Q: What does LDA give for δ′-niobium mononitride (10-10) (P63/mmc) (7.8 Å slab)?
A: The DOS within ~0.2 eV of EF is 0.469 states/eV per atom.

Q: What does vdW-DF-C09 give for HfGa2 (001) (I41/amd) (12.6 Å slab)?
A: The DOS within ~0.2 eV of EF is 0.310 states/eV per atom.

Task: estimate the PBEsol result for ordered W0.5Mo0.5Si2 (100) (C2/m) (11.7 Å slab).
Answer: DOS within ~0.2 eV of EF 0.411 states/eV per atom

Q: What does WC give for the (001) surface of Pt2Mo-type VNi2 (Immm) (7.5 Å film)?
A: The DOS within ~0.2 eV of EF is 1.404 states/eV per atom.

Q: What does PBE give for Ti3CoPd2Ge3 (Amm2)?
A: The DOS within ~0.2 eV of EF is 0.774 states/eV per atom, the G_VRH is 64.70 GPa and the VRH Young's modulus is 170.3 GPa.

Q: What does PW91 give for Ta2NbN3 (010) (Imm2) (13.5 Å slab)?
A: The DOS within ~0.2 eV of EF is 0.370 states/eV per atom.

Task: estimate the PBE result for HfTiCSi (100) (Pmn21) (6.1 Å slab).
Answer: DOS within ~0.2 eV of EF 0.842 states/eV per atom

Q: What does revPBE give for the (11-20) surface of CoNiSi4 (R-3m) (5.7 Å film) (remark: doubtful)?
A: The DOS within ~0.2 eV of EF is 0.603 states/eV per atom.

Task: estimate the PW91 result for the (001) surface of osbornite (titanium mononitride) (12.6 Å slab).
Answer: DOS within ~0.2 eV of EF 0.354 states/eV per atom

Task: estimate the LDA result for HfVSi (P4/nmm).
Answer: DOS within ~0.2 eV of EF 0.460 states/eV per atom

Task: estimate the RPBE result for a film with its surfaces parallel to the (010) planes of Cu2Al3 (around 9 Å thick, {331} surface in the parent cubic setting).
Answer: DOS within ~0.2 eV of EF 0.361 states/eV per atom

Q: What does PBE give for the (010) surface of orthorhombic PtSi (Pnma) (5.5 Å film)?
A: The DOS within ~0.2 eV of EF is 0.406 states/eV per atom.

Task: estimate the r²SCAN result for AgCu (001) (C2/m) (17.2 Å slab).
Answer: DOS within ~0.2 eV of EF 0.286 states/eV per atom

Q: What does PBE give for NbMo2 (0001) (P-3m1) (5.6 Å slab)?
A: The DOS within ~0.2 eV of EF is 1.264 states/eV per atom.

Task: estimate the PBEsol result for an atomically thin sheet of 3R-niobium disulphide (R3m) (2-layer stack).
Answer: DOS within ~0.2 eV of EF 0.901 states/eV per atom

Q: What does PBE give for WAlN2 (P3m1)?
A: The DOS within ~0.2 eV of EF is 0.667 states/eV per atom and the ⟨vF⟩ is 2.434 10⁵ m/s.

Task: estimate the PBE result for the (010) surface of TiRuO4 (Cmmm) (13.3 Å film).
Answer: DOS within ~0.2 eV of EF 0.511 states/eV per atom, degree of spin polarisation around EF -19.30 % and largest on-site spin moment 0.910 μ_B

Q: What does r²SCAN give for a film with its surfaces parallel to the (10-10) planes of AuZnGa (around 12 Å in thickness, indices relative to the ordered structure's axes, outermost Au exchanged for Hg)?
A: The DOS within ~0.2 eV of EF is 0.338 states/eV per atom.

Q: What does PBE give for a film with its surfaces parallel to the (100) planes of TiGeSb (ca. 7 Å thick, outermost antimony exchanged for lutetium)?
A: The DOS within ~0.2 eV of EF is 0.809 states/eV per atom, the degree of spin polarisation around EF is 16.05 % and the largest on-site spin moment is 0.411 μ_B.

Task: estimate the PBEsol result for a (100) film of TiNbO4 (about 13 Å thick ({110} on the underlying tetragonal axes), with S for the outermost O).
Answer: DOS within ~0.2 eV of EF 0.501 states/eV per atom, degree of spin polarisation around EF 12.18 % and largest on-site spin moment 0.115 μ_B

Task: estimate the PBE result for the (10-10) surface of magnesium silicon diphosphide (MgSiP2) (R-3m) (7.1 Å slab) (remark: doubtful).
Answer: DOS within ~0.2 eV of EF 0.301 states/eV per atom

Q: What does PBEsol give for the (001) surface of Co3Cu2 (C2/m) (3.9 Å film)?
A: The DOS within ~0.2 eV of EF is 1.187 states/eV per atom, the degree of spin polarisation around EF is -69.77 % and the largest on-site spin moment is 1.699 μ_B.

Q: What does PBE give for VNbN2 (11-20) (P3m1) (4.7 Å slab)?
A: The DOS within ~0.2 eV of EF is 0.515 states/eV per atom.

Task: estimate the vdW-DF result for the (111) surface of L12 Fe3Pd (Pm-3m) (4.2 Å film).
Answer: DOS within ~0.2 eV of EF 1.169 states/eV per atom, degree of spin polarisation around EF -78.60 % and largest on-site spin moment 2.781 μ_B

Q: What does WC give for WNb (Cmmm)?
A: The DOS within ~0.2 eV of EF is 0.649 states/eV per atom and the ⟨vF⟩ is 7.264 10⁵ m/s.

Q: What does PBEsol give for ordered WGe0.5Si1.5 (010) (Amm2) (6.9 Å slab) (remark: doubtful)?
A: The DOS within ~0.2 eV of EF is 0.647 states/eV per atom.

Task: estimate the PBE result for TaP (P-6m2).
Answer: DOS within ~0.2 eV of EF 0.146 states/eV per atom

Task: estimate the r²SCAN+rVV10 result for MoRuAl4 (100) (Cmmm) (4.5 Å slab).
Answer: DOS within ~0.2 eV of EF 0.806 states/eV per atom

Task: estimate the r²SCAN result for the (010) surface of WTiO4 (Cmmm) (3.4 Å film).
Answer: DOS within ~0.2 eV of EF 0.635 states/eV per atom

Q: What does PBE give for LaMnSi2 (001) (Cmcm) (6.0 Å slab)?
A: The DOS within ~0.2 eV of EF is 0.532 states/eV per atom, the degree of spin polarisation around EF is -30.16 % and the largest on-site spin moment is 2.982 μ_B.

Q: What does LDA give for Ti2NbN3 (I4/mmm)?
A: The DOS within ~0.2 eV of EF is 0.421 states/eV per atom.

Q: What does r²SCAN+SOC give for Li2AuGa (110) (F-43m) (8.7 Å slab)?
A: The DOS within ~0.2 eV of EF is 0.245 states/eV per atom.